First-principles data

cleavage of the silicon–bromine bond by aqueous F⁻ on a halogen-etched silicon surface modeled as a Si(SiH3)3–Br cluster, 4 additional explicit water molecules, 1 M etchant, associative mechanism
functional: LC-ωPBE-D3(BJ)/SMD//B3LYP-D4
remark: this method missed its lab check
ΔG_IM relative to the sum of the isolated reactants (adduct intermediate, T = 25 °C): -28.0 kJ mol⁻¹
G(product complex) − G(separated reactants) at 25 °C: -35.1 kJ mol⁻¹